{"formula": "Mg2Cd3ZnO6", "sg": "C2", "xc": "PBEsol+D3(BJ)+U", "formation energy referenced to the P-4m2 phases of Mg5ZnO6 and Cd5ZnO6 [meV atom⁻¹]": -1.193}